We ran r²SCAN+rVV10 on Br6 Hg1 K1 Tb1 (P-31c) and found that its m*_DOS (electrons) is 1.1 m_e, its CB effective density of states at room temperature is 3.1e+19 cm^-3, its CB1–CB2 separation is 0.00 eV, its hole effective mass mh* is 7.4 m_e, its hole density-of-states effective mass is 14 m_e and its valence-band effective DOS at room temperature is 1.3e+21 cm^-3.
When Cr1 Nb1 O6 Sc1 (P-31c) is calculated with r²SCAN+U, the absolute value of the nuclear quadrupole coupling constant of chromium is 32.3 MHz, the Cr NQR frequency ν_NQR (highest line) is 16.2 MHz, the EFG Vzz (Nb) is 5.71 ×10²¹ V/m², the Nb-site field-gradient asymmetry parameter is 0.00, the absolute value of the nuclear quadrupole coupling constant of niobium is 44.2 MHz and the Nb NQR frequency ν_NQR (highest line) is 7.37 MHz.
When TlAg4F7 (P-1) is calculated with DFT-r2SCAN, the E_above_hull is 58 meV atom⁻¹, the cohesive energy is 3.05 eV/atom, the density is 6.90 g/cm3 and the heat of formation with spin-orbit effects included is -1.393 eV/atom.
When ZrFeSi2 (Pnma) is calculated with DFT-r2SCAN, the reflectivity (450 nm) is 51 %, the reflectivity (550 nm) is 55 %, the reflectivity (633 nm) is 57 % and the reflectivity (650 nm) is 57 %.
We ran DFT-r2SCAN on Ca1 F1 Sb1 Zn1 (P4/nmm) and found that its r²SCAN energy gap without spin-orbit interaction is 0.54 eV.
We ran DFT-r2SCAN on Y6Rh5Au (Cmmm) and found that its Y 4d partial density of states at the Fermi level per eV per Y atom is 0.40, its Rh 4d partial density of states at the Fermi level per eV per Rh atom is 0.50 and its Au 5d partial density of states at the Fermi level per eV per Au atom is 0.091.
We ran DFT-r2SCAN on Ge3 Si1 Ti2 (Pmma) and found that its Ti 3d PDOS per atom integrated over occupied states is 3.1, its centre of gravity of the occupied Ti 3d states with respect to the Fermi energy is -2.35 eV, its Ge 4s PDOS per atom integrated over occupied states is 1.4, its centre of gravity of the occupied Ge 4s states with respect to the Fermi energy is -9.33 eV, its Ge 4p PDOS per atom integrated over occupied states is 2.8 and its centre of gravity of the occupied Ge 4p states with respect to the Fermi energy is -4.27 eV.
We ran DFT-r2SCAN on Ca3Fe2Sn7 (Cmmm) and found that its mean Bader effective charge QB of Ca is 1.39 e, its mean Bader effective charge QB of Fe is -0.17 e and its mean Bader effective charge QB of Sn is -0.55 e.
We ran DFT-r2SCAN on Ge2 Ir1 Sm1 (Immm) and found that its CIELAB lightness is 71, its CIELAB red-green coordinate a* is 1, its colour coordinate b* is -1 and its metric chroma C*ab is 1.
When Cu2 Sb1 Se3 (C2/m) is calculated with r²SCAN+rVV10, the EFG Vzz (Sb) is -4.47 ×10²¹ V/m², the Sb-site field-gradient asymmetry parameter is 0.42, the absolute value of the nuclear quadrupole coupling constant of antimony is 58.7 MHz and the Sb NQR frequency ν_NQR (highest line) is 17.0 MHz.
When Al1 Ca3 P3 (Pnma) is calculated with DFT-r2SCAN, the elastic tensor component C11 is 83.7 GPa, the elastic tensor component C12 is 37.9 GPa, the elastic tensor component C13 is 30.2 GPa, the elastic tensor component C22 is 127 GPa, the elastic tensor component C23 is 31.7 GPa and the elastic tensor component C33 is 91.8 GPa.
When Ga1 Ge4 Ru5 (P4/mmm) is calculated with DFT-r2SCAN, the Ru 4d partial density of states at the Fermi level per eV per Ru atom is 0.28, the Ga 4s partial density of states at the Fermi level per eV per Ga atom is 0.029, the Ga 4p partial density of states at the Fermi level per eV per Ga atom is 0.089, the Ge 4s partial density of states at the Fermi level per eV per Ge atom is 0.060 and the Ge 4p partial density of states at the Fermi level per eV per Ge atom is 0.075.
When Co1 Mg1 Zn2 (I4/mmm) is calculated with DFT-r2SCAN, the volume is 13.8 Å^3/atom.
When Na6 O6 Rb1 Sb1 (R-3m) is calculated with DFT-r2SCAN, the energy spacing of the two uppermost valence bands is 0.00 eV.
When Ag1 O3 Te1 Tl1 (Iba2) is calculated with r²SCAN+rVV10, the ΔHf is -0.84 eV/atom.
We ran DFT-HSE06 on Br9 Cs3 Mg2 Pu1 (P-3m1) and found that its calculated E_gap is 0.89 eV.